First-principles data

Calculations on the F–Rb pair (neutral atoms, isolated) (ΔE = E_pair − ΣE_atom, lowest electronic state identified) with scalar-relativistic r2SCAN (remark: not checked against measurements) yield a two-body interaction energy at 1 Å separation of 49.88 eV, a two-body interaction energy at 1.1 Å separation of 30.65 eV, a two-body interaction energy at 1.2 Å separation of 18.99 eV, a two-body interaction energy at 1.3 Å separation of 11.44 eV, a two-body interaction energy at 1.4 Å separation of 6.205 eV and a two-body interaction energy at 1.5 Å separation of 2.450 eV.